Simulation summary

formula & symmetry & functional & modulus of elasticity in shear [GPa] & Young's modulus [GPa] \\
\hline
ordered In$_{0.5}$Al$_{0.5}$Te & P6$_3$mc & r2SCAN+rVV10 & 15 & 37 \\